aluminum orthoniobate in F-43m, cubic, under 2 GPa pressure | DD-r2SCANH | theoretical direct band gap 9.291 eV
SnGe3Si6 in Imm2 | HSE | formation energy 0.1 eV/atom
Sn4Ca4SrBa3 in Pm, monoclinic | r²SCAN | formation energy -0.8 eV/atom
ScCa2BiO6 in R3 | QSGW | theoretical direct band gap 5.374 eV
NbWMo2 in Imm2 | PET-OMAD-S (machine-learned potential) | wavenumber of the lowest-lying optical phonon at the Brillouin zone centre (negative if imaginary) 150.8 cm^-1
TaNb3C2As2 in P3m1, on the lattice of TaNb3C2P2 | HSE | theoretical VBM–CBM gap 0.0 eV
In2GeI4 in C2/m, monoclinic | MACE-MPA-0 (machine-learned potential) | mean atomic volume 41 Å³/atom
carbon dioxide in I-4m2, tetragonal | GGA-PBEsol | wavenumber of the lowest-lying optical phonon at the Brillouin zone centre (negative if imaginary) 178.3 cm^-1 | average electronic part of the relative permittivity 3.082 | static refractive index n(0) averaged over directions 1.756 | refractive index difference ne − no 0.000; vs experiment: CO2 (cubic): refractive index = 1.4 (at 589 nm, solid CO2)